First-principles data

crystal, case, theory, remark, result
amorphous SiO2 surface with OH at an areal density of 4.1 nm⁻², "Cl atom (in Cl5Si2; bonded to Si; one of 5 alike) of the adsorbed product of the step O-H* + Si2Cl6 → O-Si(SiCl3)Cl2* + HCl (SiCl3 = trichlorosilyl), coverage 0.69 per nm²", HSE06 ΔSCF on r2SCAN+rVV10 geometries, "its lab check passed, but had no case like this; one small patch, and a learned potential made the glass; the surface is metastable, as it has a lower form; the product may have lower forms", "core-level Cl 2p3/2 binding energy (from the vacuum level of the adsorbate-free surface, calibrated to one measured line) 205.84 eV"
bare Ru(0001) slab, "Cl atom (bonded to H, and to Ru of the surface) of intact adsorbed HCl, coverage 0.99 per nm²", r2SCAN ΔSCF on r2SCAN+rVV10 geometries, "at best metastable, as a reacted form is lower", "core-level Cl 2p3/2 binding energy (from the Fermi level, calibrated to one measured line) 200.49 eV"